Calculated properties

At the DFT (r2SCAN) level, a (100)-oriented KSm(SO₄)₂·H₂O surface [P2₁/c] (terminated by O (out of OH) over O (out of SO), S (out of SO), O, H (out of OH) and O, from the bulk band edges) (remark: 4f levels left out) shows an electron affinity (EA) of 2.54 eV.
At the hybrid DFT (HSE06) level, a (111)-oriented InMoO₄ surface [Cmmm] (terminated by O over O and InMo, from the bulk band edges) shows an electron affinity (EA) of 4.15 eV.
According to DFT (r2SCAN), a (111)-oriented LaCu₂O₄ surface [C2/c] (terminated by O over LaO, from the bulk band edges) has an electron affinity (EA) of 4.36 eV.
At the hybrid DFT (HSE06) level, a (111̄)-oriented M-YTaO₄ surface (terminated by O over Y, from the bulk band edges) shows an electron affinity (EA) of 0.71 eV.
At the hybrid DFT (HSE06) level, the (100) surface of Sn2SiS4 [P21/c] (ending in Sn over S, from the bulk band edges) shows an electron affinity (EA) of 2.83 eV.
At the hybrid DFT (HSE06) level, a (112)-oriented Cu₄HfTe₄ surface [I4̄2m] (terminated by Cu over 2 Cu, Cu and 3 Te, from the bulk band edges) shows an electron affinity (EA) of 3.45 eV.
According to DFT (r2SCAN), a (110)-oriented Ca₂CuF₈ surface [C2/m] (terminated by F over Cu, from the bulk band edges) (remark: The electron affinity lies outside the usual range, so it may be wrong) has an electron affinity (EA) of 9.84 eV.
According to DFT (r2SCAN), a (100)-oriented layered perovskite Ca₂Nb₂O₇ surface [P2₁] (terminated by half a plane of O over Nb, from the bulk band edges) has an electron affinity (EA) of 3.15 eV.
According to r2SCAN+rVV10, a (110)-oriented rock-salt BaTe surface (terminated by half a plane of BaTe over BaTe, from the bulk band edges) has an electron affinity (EA) of 2.68 eV. Measurements on BaTe (cubic, Fm-3m) find an electron affinity of 1.43 eV (298 K).
At the r2SCAN+U level, the (01-1) surface of Na2MnP2O7 [P-1] (ending in NaO over O, from the bulk band edges) shows an electron affinity (EA) of 1.63 eV.
According to r2SCAN+rVV10, the (100) surface of TiSnO3 [P21/m] (ending in Sn over O, from the bulk band edges) has an electron affinity (EA) of 3.08 eV.
According to hybrid DFT (HSE06), a (001)-oriented Ba₂Al₆O₁₁ surface [Pnnm] (terminated by AlO₂ (out of AlO₄) over Ba₄Al₂O₆, from the bulk band edges) has an electron affinity (EA) of 0.10 eV.
According to DFT (r2SCAN), a (100)-oriented In₂GeS₄ surface [C2/m] (terminated by half a plane of Ge over S, from the bulk band edges) has an electron affinity (EA) of 4.33 eV.
At the DFT (r2SCAN) level, a (011̄2)-oriented Ba₃(AsO₄)₂ surface [R3̄m] (terminated by O over Ba, from the bulk band edges) shows an electron affinity (EA) of 0.98 eV.
According to hybrid DFT (HSE06), a (101)-oriented chalcopyrite AgInSe₂ surface (terminated by Se over In, Se and In, from the bulk band edges) has an electron affinity (EA) of 5.07 eV.
At the r2SCAN+rVV10 level, a (101)-oriented BaMg₂Bi₂ surface [I4/mmm] (terminated by half a plane of Ba over Mg, from the bulk band edges) shows an electron affinity (EA) of 2.19 eV.